DFT results

WC predicts that CsRbLiRhBr6 (space group P3m1) has an electron band mass of 1.13 mₑ.